Computed values

| Crystal | System | Method | Remark | Result |
|---|---|---|---|---|
| bare β-Si3N4(0001) | surface N atom (bonded to 2 Si, and to S of the adsorbate; 0.2 Å below the adsorbate-free surface's top heavy atom) beside reacted EtSH (split into C2H5S (on N and Si) and H (on Si)), coverage 0.67 per nm² | r²SCAN ΔSCF on r²SCAN+rVV10 geometries | its lab check passed, but had no case like this; the surface is metastable, as it has a lower form; other products may be lower | core-level N 1s binding energy (from the vacuum level of the adsorbate-free surface, calibrated to one measured line) 404.28 eV; core-level N 1s binding-energy shift (relative to the substrate's own line) 1.64 eV; initial-state part of the N 1s shift (relative to the substrate's own line) 1.64 eV; final-state (screening) part of the N 1s shift (relative to the substrate's own line) 0.00 eV |
| amorphous SiO$_2$ surface with OH at an areal density of 4.1 nm⁻² | N atom (in C11H24HfN3; bonded to 2 C and Hf; one of 2 alike) of reacted HfCp(NMe2)3 (turned into C11H24HfN3 (with H from the slab, on O)), surface coverage 0.69 nm⁻² | HSE06 ΔSCF on r²SCAN+rVV10 geometries | its lab check passed, but had no case like this; one small patch, and a learned potential made the glass; the surface is metastable, as it has a lower form; other products may be lower | core-level N 1s binding energy (from the vacuum level of the adsorbate-free surface, calibrated to one measured line) 402.80 eV |